the elementary step Rh(C₂H₅)F₅* + * → Rh(C₂H₄)F₅* + H* on Rh(111) was studied in rev-vdW-DF2 (remark: this method missed its lab check; further bonds break past the saddle), where its activation barrier from the adsorbed reactant equals 0.91 eV.
PH₃(a) → PH₂(a) + H(a) on RhAl(110)-Al/Rh was studied in r²SCAN+rVV10//rev-vdW-DF2 (remark: the same calculation in rev-vdW-DF2 missed its lab check; the saddle is mainly another motion than the bond's breaking), where its activation barrier from the adsorbed reactant equals 0.12 eV and its energy of the transition state relative to the gas-phase reactant equals -1.70 eV.
the reaction Si2H6* → 2 SiH3* on Mo(110) precovered with 10.7 F per nm² (1.12 nm² cell) was studied in RPBE//rev-vdW-DF2 (remark: the layer rearranges into a higher form than its reference, and a lower one may exist; an adsorbed state may be short-lived; it may split as it lands; the layer has a lower arrangement that the search missed; only an estimate, as no saddle converged; further bonds break past the saddle; the reactant is unbound in this method, so this means little), where its activation barrier from the adsorbed reactant equals 0.85 eV.
the reaction Al(CH3)3Cl* → Al(CH3)3* + Cl* on Co(0001) was studied in rev-vdW-DF2 (remark: this method missed its lab check; a bond is so stretched that an adsorbate may be little more than its pieces; only an estimate, as no saddle converged; a reactant or product has no intact minimum), where its activation barrier from the adsorbed reactant equals 0.19 eV.